First-principles data

When the reaction aniline → NHPh* + H* (by N-H scission) on bare platinum(111) (1.07 nm² cell) is calculated with r²SCAN+rVV10 (remark: its electronic state is in doubt), the atoms-in-molecules (AIM) charge of the reacting Pt atom at the transition state is 0.15 e, the atoms-in-molecules (AIM) charge of the reacting N atom at the transition state is -1.00 e and the atoms-in-molecules (AIM) charge of the reacting H atom at the transition state is 0.23 e.